DFT results

Crystal & Space group & Method & Volume [Å³/atom] \\
\hline
RbOsF6 & R-3 & DFT (PBEsol) & 16.6 \\